First-principles data

r2SCAN+rVV10 predicts that BaCuCl3 (barium copper chloride) (P2_1/c) has a mean Bader basin volume (Ba) of 25.4 Å³, a mean Bader basin volume (Cu) of 14.5 Å³ and a mean Bader basin volume (Cl) of 29.2 Å³.
r2SCAN+rVV10 predicts that Ca3PI3 (I4_132) has a mean Bader basin volume (Ca) of 14.5 Å³, a mean Bader basin volume (P) of 40.3 Å³ and a mean Bader basin volume (I) of 48.8 Å³.
r2SCAN gives alpha-Ba2ZrF8 a mean Bader basin volume (Ba) of 22.8 Å³, a mean Bader basin volume (Zr) of 9.2 Å³ and a mean Bader basin volume (F) of 13.4 Å³.
r2SCAN gives Zn3O(SO4)2 (Cmcm) a mean Bader basin volume (Zn) of 9.8 Å³, a mean Bader basin volume (S) of 3.5 Å³ and a mean Bader basin volume (O) of 15.1 Å³.
r2SCAN gives ZrTa5 (Cmmm) a mean Bader basin volume (Zr) of 15.3 Å³ and a mean Bader basin volume (Ta) of 19.5 Å³.
r2SCAN gives intermetallic Hf6RhIr5 (C2/m) a mean Bader basin volume (Hf) of 12.7 Å³, a mean Bader basin volume (Rh) of 19.7 Å³ and a mean Bader basin volume (Ir) of 23.6 Å³.
r2SCAN+rVV10 predicts that RbLiTeI6 (P312) has a mean Bader basin volume (Rb) of 30.3 Å³, a mean Bader basin volume (Li) of 4.1 Å³, a mean Bader basin volume (Te) of 23.4 Å³ and a mean Bader basin volume (I) of 53.6 Å³.
r2SCAN+rVV10 predicts that Th2AmAs3 (thorium americium arsenide) (Immm) has a mean Bader basin volume (Th) of 23.5 Å³, a mean Bader basin volume (Am) of 22.4 Å³ and a mean Bader basin volume (As) of 30.8 Å³.
r2SCAN gives intermetallic CaLaPd4In2 (P-6m2) a mean Bader basin volume (Ca) of 13.6 Å³, a mean Bader basin volume (La) of 21.8 Å³, a mean Bader basin volume (Pd) of 23.0 Å³ and a mean Bader basin volume (In) of 21.9 Å³.
r2SCAN+rVV10 gives AsTe2 (C2/m) a mean Bader basin volume (As) of 21.4 Å³ and a mean Bader basin volume (Te) of 33.5 Å³.
r2SCAN gives MgTi3Zn6 (P21/m) a mean Bader basin volume (Mg) of 5.8 Å³, a mean Bader basin volume (Ti) of 12.2 Å³ and a mean Bader basin volume (Zn) of 18.5 Å³.
r2SCAN+rVV10 gives Rb3ScPu2Te6 (rubidium scandium plutonium telluride) (C2/m) a mean Bader basin volume (Rb) of 29.8 Å³, a mean Bader basin volume (Sc) of 12.4 Å³, a mean Bader basin volume (Pu) of 23.6 Å³ and a mean Bader basin volume (Te) of 49.1 Å³.
r2SCAN predicts that intermetallic Ta5W4Cu (P4/mmm) has a mean Bader basin volume (Ta) of 14.9 Å³, a mean Bader basin volume (W) of 18.9 Å³ and a mean Bader basin volume (Cu) of 14.7 Å³.
r2SCAN predicts that Cu3SbSe4 (P-43m) has a mean Bader basin volume (Cu) of 15.0 Å³, a mean Bader basin volume (Sb) of 24.8 Å³ and a mean Bader basin volume (Se) of 27.8 Å³.
r2SCAN predicts that Rb3In(IO3)6 (P-1) has a mean Bader basin volume (Rb) of 25.9 Å³, a mean Bader basin volume (In) of 11.8 Å³, a mean Bader basin volume (I) of 16.2 Å³ and a mean Bader basin volume (O) of 16.6 Å³.
r2SCAN predicts that intermetallic Ca2La2Rh (P4/mmm) has a mean Bader basin volume (Ca) of 29.7 Å³, a mean Bader basin volume (La) of 40.3 Å³ and a mean Bader basin volume (Rh) of 43.8 Å³.
r2SCAN gives LaPtGaSi (lanthanum platinum gallium silicide) (Cmcm) a mean Bader basin volume (La) of 22.1 Å³, a mean Bader basin volume (Pt) of 24.8 Å³, a mean Bader basin volume (Ga) of 22.9 Å³ and a mean Bader basin volume (Si) of 12.4 Å³.
r2SCAN+rVV10 predicts that Tl2PtCl6 (thallium platinum chloride) (Fm-3m) has a mean Bader basin volume (Tl) of 28.9 Å³, a mean Bader basin volume (Pt) of 14.0 Å³ and a mean Bader basin volume (Cl) of 26.0 Å³.
r2SCAN gives Ag5SeF2 (Cm) a mean Bader basin volume (Ag) of 17.5 Å³, a mean Bader basin volume (Se) of 23.0 Å³ and a mean Bader basin volume (F) of 12.4 Å³.
r2SCAN+U gives RbLiPuBr5 (rubidium lithium plutonium bromide) (C2/c) a mean Bader basin volume (Rb) of 30.7 Å³, a mean Bader basin volume (Li) of 4.0 Å³, a mean Bader basin volume (Pu) of 21.6 Å³ and a mean Bader basin volume (Br) of 45.0 Å³.
r2SCAN+rVV10 gives SrPd2F6 (strontium palladium fluoride) (C2/m) a mean Bader basin volume (Sr) of 16.7 Å³, a mean Bader basin volume (Pd) of 16.4 Å³ and a mean Bader basin volume (F) of 15.0 Å³.
r2SCAN predicts that abhurite (Sn21O6(OH)14Cl16) has a mean Bader basin volume (Sn) of 25.2 Å³, a mean Bader basin volume (O) of 14.1 Å³, a mean Bader basin volume (H) of 2.5 Å³ and a mean Bader basin volume (Cl) of 28.3 Å³.
r2SCAN+rVV10 gives Sr2CaScSe4 (strontium calcium scandium selenide) (P2/m) a mean Bader basin volume (Sr) of 19.0 Å³, a mean Bader basin volume (Ca) of 13.5 Å³, a mean Bader basin volume (Sc) of 12.4 Å³ and a mean Bader basin volume (Se) of 36.2 Å³.
r2SCAN gives BaSr2Au6 (P6/mmm) a mean Bader basin volume (Ba) of 25.0 Å³, a mean Bader basin volume (Sr) of 19.5 Å³ and a mean Bader basin volume (Au) of 29.1 Å³.
r2SCAN predicts that K3Mg2US6 (potassium magnesium uranium sulfide) (C2/m) has a mean Bader basin volume (K) of 20.6 Å³, a mean Bader basin volume (Mg) of 6.0 Å³, a mean Bader basin volume (U) of 18.3 Å³ and a mean Bader basin volume (S) of 32.3 Å³.
r2SCAN gives intermetallic Fe5Co3 (C2) a mean Bader basin volume (Fe) of 11.2 Å³ and a mean Bader basin volume (Co) of 11.8 Å³.
r2SCAN gives Heusler ScPd2Al (Fm-3m) a mean Bader basin volume (Sc) of 9.9 Å³, a mean Bader basin volume (Pd) of 22.0 Å³ and a mean Bader basin volume (Al) of 10.0 Å³.
r2SCAN predicts that Li2Sc2IrPdSn2 (P-4m2) has a mean Bader basin volume (Li) of 3.4 Å³, a mean Bader basin volume (Sc) of 11.6 Å³, a mean Bader basin volume (Ir) of 28.8 Å³, a mean Bader basin volume (Pd) of 25.5 Å³ and a mean Bader basin volume (Sn) of 25.7 Å³.
r2SCAN+U predicts that CuCrTaO6 (copper chromium tantalum oxide) (P4_2nm) has a mean Bader basin volume (Cu) of 7.9 Å³, a mean Bader basin volume (Cr) of 6.7 Å³, a mean Bader basin volume (Ta) of 8.9 Å³ and a mean Bader basin volume (O) of 11.6 Å³.
r2SCAN predicts that ScAu2Sb (scandium gold antimonide) (P4/mmm) has a mean Bader basin volume (Sc) of 11.2 Å³, a mean Bader basin volume (Au) of 22.1 Å³ and a mean Bader basin volume (Sb) of 24.2 Å³.
r2SCAN predicts that Ba8Pd3Au2 (Cmmm) has a mean Bader basin volume (Ba) of 33.2 Å³, a mean Bader basin volume (Pd) of 39.3 Å³ and a mean Bader basin volume (Au) of 49.3 Å³.
r2SCAN predicts that alpha-UB2C has a mean Bader basin volume (U) of 17.4 Å³, a mean Bader basin volume (B) of 7.6 Å³ and a mean Bader basin volume (C) of 11.7 Å³.